First-principles data

* Bi1 Gd3 O3 in C2/m, at 600 K: r²SCAN κ$_L$ 1.3 W/m·K, isotopically pure κ$_{ph}$ 1.3 W/m·K, lattice thermal conductivity of a polycrystal with 100 nm grains 1.1 W/m·K, lattice contribution to the thermal diffusivity 0.65 mm²/s, isochoric volumetric heat capacity 2.04 MJ/(m³ K), C$_v$-weighted anharmonic phonon linewidth as % of frequency 6.9
* Ga1 La2 Mn1 O6 in P2$_1$/c, at 600 K: r²SCAN+U phononic part of the thermal conductivity for heat flow along the crystallographic a axis 2.7 W/m·K, lattice thermal conductivity κ$_l$ in the b direction 2.4 W/m·K, κ$_{ph}$ ∥ c 2.5 W/m·K
* Cu2 Ge1 Se4 Sr1 in Ama2, at 300 K: r²SCAN κ$_L$ 1.3 W/m·K, isotopically pure κ$_{ph}$ 1.3 W/m·K, lattice thermal conductivity of a polycrystal with 100 nm grains 0.96 W/m·K, lattice contribution to the thermal diffusivity 0.79 mm²/s, isochoric volumetric heat capacity 1.66 MJ/(m³ K), C$_v$-weighted anharmonic phonon linewidth as % of frequency 4.4
* Cu1 O4 S1 in C2/c, at 300 K: r²SCAN phononic part of the thermal conductivity for heat flow along the crystallographic a axis 7.8 W/m·K, lattice thermal conductivity κ$_l$ in the b direction 2.5 W/m·K, κ$_{ph}$ ∥ c 5.2 W/m·K